First-principles data

trigonal K₃BiAs₆Se₁₂ (No. 147), neutral vacancy on the potassium sublattice (12-fold site), 44-atom supercell by AM05 → calculated largest gap near E_F 1.433 eV, calculated ε(lowest unoccupied) − ε(highest occupied) 0.000 eV
tetragonal Ti₂CrCoPt₂Al₂ (No. 115) by DFT-PBEsol → N(E) within ~0.4 eV of E_F 0.587 states/eV per atom, spin polarization near the Fermi level 11.83 %, maximum atom-resolved spin moment 1.107 μB
rhombohedral ScHf₂Rh₄Zn (No. 166), (101̄0) facet, slab thickness = 5.2 Å by DFT-r2SCAN → E_surf 2.03 J/m2
cubic BaSrZrTaO₆ (No. 216) by DFT-r2SCAN → volume per atom 14.0 Å³/atom